Computed values

According to r²SCAN, La2Au [Pnma] (r2SCAN structure, axes b < a < c) has a ballistic-limit conductance per cross-sectional area, current crossing the (001) plane of 0.251 ×10¹⁵ S/m², a ballistic-limit conductance per cross-sectional area, current crossing the (100) plane of 0.384 ×10¹⁵ S/m², a ballistic-limit conductance per cross-sectional area, current crossing the (010) plane of 0.406 ×10¹⁵ S/m², a ballistic-limit conductance per cross-sectional area, current crossing the (110) plane of 0.417 ×10¹⁵ S/m², a ballistic-limit conductance per cross-sectional area, current crossing the (101) plane of 0.348 ×10¹⁵ S/m² and a ballistic-limit conductance per cross-sectional area, current crossing the (011) plane of 0.387 ×10¹⁵ S/m². According to r²SCAN, a vacancy of O in wurtzite BeO [P63mc] (charge +2) has an average Bader charge of 3 Be atoms 2.1 Å from the defect center of 1.70 e, a Bader charge on a single Be atom at 2.3 Å from the defect centre of 1.71 e and an average Bader charge of 12 O atoms 2.7 Å from the defect center of -1.72 e. According to rev-vdW-DF2, a single I-for-Zr substitution 4.3 Å under the terminating Si plane of ZrSi$_2$(021) (axes c < a < b, I relaxes off the site) has a height of the iodine atom over the uppermost atoms of the pristine surface of -4.07 angstrom, an I displacement from the ideal lattice site of 0.93 angstrom, a nearest I–Si separation of 2.70 angstrom, a nearest I–Zr separation of 3.08 angstrom, a net Bader charge of I of -0.33 e and a maximal displacement magnitude among host atoms of 0.88 angstrom. At the r²SCAN level, a P interstitial defect ($\mathrm{P_{i}}$) in cubic perovskite SrTiO$_3$ shows a Q$_{Bader}$(P), q = +5 of 3.85 e, a Q$_{Bader}$(P), q = +3 of 2.34 e and a Q$_{Bader}$(P), q = -1 of 0.05 e. According to rev-vdW-DF2, the elementary step H$_2$O* → OH* + H* on NiAl(110) (Al/Ni termination, O precoverage 10.7 nm⁻²) (lateral cell area: 0.94 nm²) (remark: this method missed its lab check on clean surfaces' barriers; the surface itself rearranges; the barrier may be too high, as the path starts above the reactants' lowest state) has an energy barrier for the surface reaction from the adsorbed initial state of 1.09 eV. At the r²SCAN level, an O atom (bonded to 2 In and 1 Ga; 3.80 Å from the defect) at an O vacancy (charge 0; the missing O was bonded to 1 In and 2 Ga; nearest metals Ga at 1.7 Å, In at 2.0 Å, Ga at 2.1 Å, Ga at 3.0 Å and Zn at 3.3 Å) in amorphous InGaZnO$_4$ generated with a cooling rate of 270 K/ps (remark: such values missed their lab check; a learned potential made the glass) shows a C_Q(¹⁷O) of 3.93 MHz and a quadrupole asymmetry parameter η of 0.27. At the DFT-LDA level, antipolar orthorhombic (Pbca) Hf0.5Zr0.5O2 with Ca on 3.12% of the cation sites and compensating vacancies on 1.56% of the O sites (clamped to the polar phase's (111) plane at +1% biaxial strain, in its own lowest orientation, one quasi-random Zr16Hf15CaO63 cell) (remark: not checked against measurements) shows a calculated electronic band gap (counting any defect levels) of 3.72 eV. According to optB88-vdW//r2SCAN+rVV10, the reaction O-H* + MoCl5 → O-MoCl4* + HCl at a full inhibitor layer of pyrrole (bound by pyrrole + OH* → C4H4N* + H2O; 2.7 per nm²) on amorphous Al2O3 with 7.2 OH per nm² (1.11 nm² cell) (remark: not checked against measurements; from a constrained structure, not a true saddle; one patch of a glass that a learned potential made; the slab has a lower form; the true top may be higher) has a transition-state energy referenced to the reactants at infinite separation of -1.17 eV, a surface reaction barrier starting from the adsorbed state of 0.37 eV and a transition-state energy difference between the inhibited and uninhibited surfaces (inhibited − uninhibited, each at its best site) of 0.06 eV. At the r2SCAN+rVV10//rev-vdW-DF2 level, OH adsorbed on the W (110) facet (remark: the same calculation in rev-vdW-DF2 missed its lab check) shows a formation energy referenced to gas-phase H$_2$O and H$_2$ of -1.49 eV. At the r2SCAN with HSE06 band edges level, interstitial O in ScAl7N8 [Cm] (an ordered alloy) (remark: a lower state may be missing; the host's gap may be too narrow) shows a (+/0) defect level above the top of the valence band of 1.19 eV, a (+/0) defect level below the bottom of the conduction band of 4.16 eV, a (0/2−) defect level above the top of the valence band of 3.22 eV and a (0/2−) defect level below the bottom of the conduction band of 2.12 eV. According to GGA-PBEsol, α-PbO2-type TiO2 with 2 Pb for Ti and 2 O vacancies in 8 formula units (most stable configuration found, fully relaxed cell) (remark: the same calculation in r2SCAN+rVV10 missed its lab check; the rutile cell is probably only metastable; the rutile cell is partly reconstructed; the α-PbO2-type cell is probably only metastable; the α-PbO2-type cell is partly reconstructed; these methods wrongly put other TiO2 phases below rutile; the α-PbO2-type cell's phonons weren't tested) has a ΔE vs. rutile of -52.5 meV per formula unit. According to r2SCAN+rVV10, the band of the Ge-H stretch of GeH bonded to three Ge (2 modes per cell) at the reacting site before the step SiH3* → SiH* + H2(g) (at two bonded surface atoms (Ge-SiH3 and Ge-H)) on otherwise H-terminated Ge(110) (A$_{cell}$ = 1.4 nm²) has a harmonic vibrational frequency (intensity-weighted average) of 2060 cm⁻¹, an anharmonic vibrational frequency in the Morse approximation of 1979 cm⁻¹ and a harmonic wavenumber with deuterium substituted for hydrogen of 1466 cm⁻¹.